Calculated properties

Formula, Symmetry, Functional, Lowest ω_opt(Γ) (< 0 if imaginary) [cm^-1]
Cu2VS4, P-42m, r2SCAN+D3(BJ), 81.72